| Compound | Symmetry | System | Method | Result |
|---|---|---|---|---|
| Ru2HfSi | Fm-3m | temperature: 300 | DFT (r2SCAN) | κph ∥ c (300 K, BTE, r2SCAN) 15.62 W m-1 K-1 |
| hexagonal CaHf3C2N2 | P63/mmc | - | DFT (r2SCAN) | density ρ 10.21 g/cm^3; E_hull (compound itself excluded from the hull) 36 meV per atom; cohesive energy of the solid 7.16 eV per atom; D(EF) 0.10 per eV per atom |